Calculated properties

formula; case; method; remark; result
α-cristobalite SiO₂(101) slab bearing 4.9 single silanols (≡Si-OH) per square nanometer of surface; band of the antisymmetric Ga-C stretch of CH3 bonded to Ga (one mode per cell) at the reacting site after the step O-H* + GaMe3 → O-GaMe2* + CH4, supercell cross-section 1.6 nm²; PBEsol; the product may have lower forms; mean length of the stretching bonds 1.941 Å
otherwise clean Si(001)-(2×1) surface; "band of the Si-Cl stretch of Cl bonded to Si (mixed with the motion of the slab's own bonds; one mode per cell) at the reacting site before the step Cl* + H* → HCl(g) (at neighbouring atoms of two dimers in one row (Si-Cl and Ge-H)), supercell cross-section 2.4 nm²"; r2SCAN+rVV10; -; "mean length of the stretching bonds 2.076 Å; Cartesian force constant between the bond's two atoms (along the bond) 13.5 eV/Å²"
β-Si₃N₄(0001) with 6.0 NH₂/nm² and 6.0 NH/nm²; "band of the symmetric C-H stretch of CH3 bonded to N (mixed with the C-H stretch of CH3 bonded to N; 2 modes per cell) at the reacting site after the step N-H* + HfCp(NMe2)3 → N-Hf(C5H5)(NMe2)2* + HNMe2, supercell cross-section 1.5 nm²"; PBEsol; the product may have lower forms; mean length of the stretching bonds 1.114 Å
4H-SiC(0001), with one H on each top Si atom; band of the antisymmetric C-H stretch of CH3 bonded to Si (6 modes per cell) at the reacting site after the step Si-H* + SiMe3(NMe2) → Si-SiMe3* + HNMe2, 1.0 nm² cell; PBEsol; the product may have lower forms; mean length of the stretching bonds 1.102 Å
bare Ru(0001) surface; band of the Mo-O stretch of O bonded to Mo and Ru (one mode per cell) at the reacting site after the step MoO2Cl2 → MoOCl2* + O*, supercell cross-section 1.0 nm²; r2SCAN+rVV10; the product may have lower forms; "mean length of the stretching bonds 1.756 Å; Cartesian force constant between the bond's two atoms (along the bond) 31.2 eV/Å²"
(OH + H)/Ge(100)-(2×1) with one pair on every dimer and all pairs oriented alike along the row; band of the O-H stretch of OH bonded to Ge (4 modes per cell) at the reacting site before the step O-H* + SiMe3(NMe2) → O-SiMe3* + HNMe2, supercell cross-section 1.3 nm²; PBEsol; -; mean length of the stretching bonds 0.976 Å
AlN(10-10), with one NH2 on each top Al and one H on each top N; "band of the C-H stretch of CH3 bonded to N (the 3rd highest in wavenumber of 3 such; 2 modes per cell) at the reacting site after the step N-H* + Hf(NEtMe)4 → N-Hf(NEtMe)3* + HNEtMe, 0.9 nm² cell"; rev-vdW-DF2; the product may have lower forms; mean length of the stretching bonds 1.116 Å
bare α-Al2O3(0001); "band of the antisymmetric C-H stretch of CH3 bonded to Si (the lower in wavenumber of 2 such; 2 modes per cell) at the reacting site after the step SiMe3(NMe2) → SiMe3* + NMe2*, 1.4 nm² cell"; PBEsol; the product may have lower forms; mean length of the stretching bonds 1.104 Å
clean Si0.25Ge0.75(001)-2×1; band of the antisymmetric Si-H stretch of SiH2 bonded to two Si (one mode per cell) at the reacting site after the step Si2H6(g) → Si2H5* + H* (at the two atoms of one dimer (bare Si and bare Si)), supercell cross-section 2.5 nm²; rev-vdW-DF2; the product may have lower forms; mean length of the stretching bonds 1.501 Å
bare Mo(110); band of the antisymmetric Mo-N stretch of NH2 bonded to two Mo (one mode per cell) at the reacting site after the step NH3 → NH2* + H* (NH3 dissociates at a bond to H), 1.1 nm² cell; PBEsol; the product may have lower forms; mean length of the stretching bonds 2.154 Å
(-111) facet of monoclinic HfO₂ hydroxylated to 2.3 terminal and 2.3 bridging OH sites per nm²; band of the Hf-O stretch of OH bonded to Hf (one mode per cell) at the reacting site before the step (O)2HfCl2* + H2O → (O)2HfCl(OH)* + HCl (earlier: HfCl4 binds at O-H and loses Cl as HCl, then the grafted group loses Cl as HCl to another O-H), supercell cross-section 1.3 nm²; PBEsol; -; mean length of the stretching bonds 2.006 Å
(3 NH₂ + NH₃)/GaN(0001) with one adsorbate atop every surface Ga; band of the symmetric N-H stretch of weakly hydrogen-bonded NH2 bonded to Ga (6 modes per cell), supercell cross-section 1.0 nm²; rev-vdW-DF2; the slab has an unscreened polarization field; mean length of the stretching bonds 1.026 Å
W(110), with half a layer of O in threefold hollows (2×1); band of the symmetric W-O stretch of O bonded to three W (8 modes per cell), 1.1 nm² cell; rev-vdW-DF2; -; mean length of the stretching bonds 2.063 Å
hydroxylated rutile SnO2(110), with 4.7 terminal OH and 4.7 bridging OH per nm²; "band of the Sn-O stretch of OH bonded to Sn (mixed with the torsion of OH bonded to Sn; 6 modes per cell), supercell cross-section 1.3 nm²"; rev-vdW-DF2; -; mean length of the stretching bonds 2.058 Å
hydroxylated wurtzite ZnO(10-10) surface with 3.0 terminal OH, 3.0 bridging OH and 3.0 adsorbed H₂O per nm²; band of the symmetric O-H stretch of hydrogen-bonded OH2 bonded to Zn (4 modes per cell), supercell cross-section 1.3 nm²; r2SCAN+rVV10; -; "mean length of the stretching bonds 1.004 Å; Cartesian force constant between the bond's two atoms (along the bond) 32.2 eV/Å²; hydrogen-bond length from H to O 1.68 Å"
hydroxylated bixbyite In₂O₃(111) surface with 3.4 bridging OH/nm²; band of the antisymmetric C-H stretch of CH3 bonded to Si (6 modes per cell) at the reacting site after the step O-H* + SiMe3(NMe2) → O-SiMe3* + HNMe2, supercell cross-section 1.8 nm²; PBEsol; the product may have lower forms; mean length of the stretching bonds 1.105 Å
fluorinated rutile GeO2(110), with 5.6 terminal F and 5.6 bridging F per nm²; band of the Ge-F stretch of F bonded to Ge (6 modes per cell), supercell cross-section 1.1 nm²; r2SCAN+rVV10; -; "mean length of the stretching bonds 1.723 Å; Cartesian force constant between the bond's two atoms (along the bond) 26.8 eV/Å²"
hydrogen-covered (100) face of Si₀.₅Ge₀.₅ (2×1 phase, one H bound to each dimer atom); band of the Ge-H stretch of GeH bonded to Ge and two Si (one mode per cell) at the reacting site before the step Si-H* + HfCl4 → Si-HfCl3* + HCl, supercell cross-section 1.2 nm²; PBEsol; one random arrangement of the alloy; mean length of the stretching bonds 1.547 Å